First-principles data

Hg0.25Cd0.6875Mg0.0625Te/InP0.125Sb0.875 on InSb(110) was studied in HSE06+SOC (remark: a layer has next to no gap), where its Ev(first layer) - Ev(second layer) equals -0.524 eV, its calculated bandgap of the first layer equals 0.887 eV and its calculated bandgap of the second layer equals -0.0930 eV.

Within a dielectric-dependent hybrid+SOC, a β-(Al0.75In0.25)2O3/β-(Al0.375Ga0.625)2O3 heterostructure grown on β-Ga2O3(001) (remark: this method failed a lab check: barrier for holes) is found to have an Ev(first layer) - Ev(second layer) of -0.196 eV.

a ZnMgS (43.75% Zn)/GaP heterostructure grown on Zn0.4375Mg0.5625S(110) was studied in HSE06+SOC, where its Ev(first layer) - Ev(second layer) equals -1.74 eV, its calculated bandgap of the first layer equals 3.94 eV and its calculated bandgap of the second layer equals 2.12 eV.

Si0.90625Sn0.09375/Si on Si0.90625Sn0.09375(001) was studied in HSE06+SOC, where its Ev(first layer) - Ev(second layer) equals 0.152 eV and its calculated bandgap of the second layer equals 0.811 eV.